{"formula": "exchange reaction Hf(CH3O)4(g) + GeH4(g) → HfH(CH3O)3(g) + GeH3OCH3(g)", "xc": "ωB97X-D3(BJ)", "length of the newly formed Hf–H bond in the first product [angstrom]": 1.87, "Hf-H Mayer BO (bond formed, product 1)": 0.95, "Hirshfeld charge of Hf in the first product [e]": 0.79, "length of the new germanium–oxygen bond in the second reaction product [angstrom]": 1.78, "BO_Mayer(Ge–O) of the new bond in product 2": 0.99, "Hirshfeld charge of the germanium atom in the second product [e]": 0.38}
{"formula": "the gas-phase ligand exchange HfH2F2 + BH3 → HfH3F + BH2F", "xc": "ωB97X-D3(BJ)", "length of the newly formed Hf–H bond in the first product [angstrom]": 1.85, "Hf-H Mayer BO (bond formed, product 1)": 0.96, "Hirshfeld charge of Hf in the first product [e]": 0.81, "length of the new boron–fluorine bond in the second reaction product [angstrom]": 1.32, "BO_Mayer(B–F) of the new bond in product 2": 1.21, "Hirshfeld charge of the boron atom in the second product [e]": 0.26}
{"formula": "exchange reaction HfH3F(g) + AlH3(g) → HfH4(g) + AlH2F(g)", "xc": "ωB97X-D3(BJ)", "length of the newly formed Hf–H bond in the first product [angstrom]": 1.85, "Hf-H Mayer BO (bond formed, product 1)": 0.96, "Hirshfeld charge of Hf in the first product [e]": 0.76, "length of the new aluminum–fluorine bond in the second reaction product [angstrom]": 1.66, "BO_Mayer(Al–F) of the new bond in product 2": 1.08, "Hirshfeld charge of the aluminum atom in the second product [e]": 0.61}